Simulation summary

At the DFT (PBEsol) level, Y₃InS (Cmcm) shows an energy of formation of -1.16 eV per atom.
At the vdW-DF3-opt2 level, BaCaMg₂P₂H₂ (Imma) (remark: doubtful: it includes the strain energy of another functional's geometry) shows an energy of formation of -0.84 eV per atom.
According to DFT (PBEsol), CoB (Pnma) has an energy of formation of -0.48 eV per atom.
At the DFT (LDA) level, Ca₂Ru₄B₂Sn₃Si (I4mm) shows an energy of formation of -0.41 eV per atom.
At the DFT (r2SCAN) level, BaAu₃Bi₃ (P6₃/m) (remark: doubtful: it includes the strain energy of another functional's geometry) shows an energy of formation of -0.39 eV per atom.
According to DFT (PBEsol), LaTlSSe (R3m) has an energy of formation of -1.45 eV per atom.
At the DFT (r2SCAN) level, YRu₂CP (Cmcm) shows an energy of formation of -0.81 eV per atom.
According to hybrid DFT (HSE06), MgY₃Ir₂ (P4/mmm) (remark: doubtful: it includes the strain energy of another functional's geometry) has an energy of formation of -0.68 eV per atom.
According to r2SCAN+D3(BJ), SbAs₃Ag₄Se₈ (R3̄m) has an energy of formation of -0.12 eV per atom.
According to hybrid DFT (HSE06), MgVO₃ (Cmcm) has an energy of formation of -2.79 eV per atom.
At the DFT (r2SCAN) level, CdGa5Al5O16 (Cm) shows an energy of formation of -2.55 eV per atom.
At the DFT (PBEsol) level, InSn₃ (P6̄m2) shows an energy of formation of -0.01 eV per atom.
According to r2SCAN+SOC, RhAsS (Pmn21) has an energy of formation of -0.73 eV per atom.
According to rMS-RPBEl, La₂CoIr₃ (R3̄m) (remark: doubtful: it includes the strain energy of another functional's geometry) has an energy of formation of -0.53 eV per atom.
According to PET-OMat-S (machine-learned potential), SrMg₅In₂ (Immm) (remark: doubtful: it relaxed to a cell whose proportions differ from the given one's by over 8%) has an energy of formation of -0.16 eV per atom.
At the hybrid DFT (HSE06) level, V2Fe (P-3m1) (remark: doubtful: it includes the strain energy of another functional's geometry) shows an energy of formation of 0.17 eV per atom.
According to hybrid DFT (HSE06), Bi₅Sb₇ (Cm) (remark: doubtful: it includes the strain energy of another functional's geometry) has an energy of formation of 0.00 eV per atom.
At the BEEF-vdW level, Fe₆Co (R3̄m) (remark: doubtful: it includes the strain energy of another functional's geometry) shows an energy of formation of -0.01 eV per atom.
According to vdW-DF3-opt1, Mg3Ga (Cmcm) (remark: doubtful: it includes the strain energy of another functional's geometry) has an energy of formation of -0.11 eV per atom.
According to mBEEF, NbVNi₆ (P6̄m2) has an energy of formation of -0.24 eV per atom.
At the PET-MAD-S 1.6 (machine-learned potential) level, Ti5Ge (Cmmm) shows an energy of formation of -0.30 eV per atom.
At the DFT (r2SCAN) level, Fe₃SnGe (R3̄m) (remark: doubtful) shows an energy of formation of 0.01 eV per atom.
According to DFT (PBEsol), Sn₄SiCGe₄ (P1) has an energy of formation of 0.20 eV per atom.
At the DFT (LDA) level, ordered Si₀.₇₅Ge₀.₂₅S (C2) (remark: doubtful: it includes the strain energy of another functional's geometry) shows an energy of formation of -0.41 eV per atom.
According to DFT (r2SCAN), LiLuS₂ (I4₁/amd) has an energy of formation of -2.11 eV per atom.
According to hybrid DFT (HSE06), YSO (Cmce) has an energy of formation of -2.80 eV per atom.
According to DFT (LDA), CuBiSeTe (R-3m) (remark: doubtful: it includes the strain energy of another functional's geometry) has an energy of formation of -0.08 eV per atom.
At the RPA@r2SCAN level, Nb2CoIr5 (I4/mmm) shows an energy of formation of -0.58 eV per atom.
At the DFT (r2SCAN) level, PbSbO2I (Cmcm) shows an energy of formation of -1.27 eV per atom.
According to hybrid DFT (HSE06), HgZn₃SeTe₃ (R3m) has an energy of formation of -0.55 eV per atom.
According to hybrid DFT (HSE06), CrCuMn₂O₄F₄ (Immm) (remark: doubtful: it includes the strain energy of another functional's geometry) has an energy of formation of -1.95 eV per atom.
According to DFT (r2SCAN), CrAlSe₃ (Cmc2₁) (remark: doubtful: it includes the strain energy of another functional's geometry) has an energy of formation of -0.93 eV per atom.